Calculations on the orthorhombic LaGaOSe$_2$ (100) surface (space group Pca2$_1$) (outermost layer half a plane of O, subsurface Ga, from the bulk band edges) with DFT-HSE06 yield an ionisation energy of 6.2 eV. With r2SCAN+U, we obtain for the trigonal Al$_4$Cr$_2$O$_9$ (0001) surface (space group P$\bar{3}$c1) (outermost layer Cr, subsurface 3 O, from the bulk band edges) an ionisation energy of 4.9 eV.